First-principles data

Formula; Space group; Theory; Result
tetragonal NiPdTe; P4/nmm; r2SCAN+rVV10; "density 9.72 g/cm³; energy above competing phases 89 meV/atom; cohesive energy 4.10 eV/atom; states at Fermi level 0.71 per eV per atom"
monoclinic BeSnAsP; Cc; DFT-HSE06; calculated band gap 1.37 eV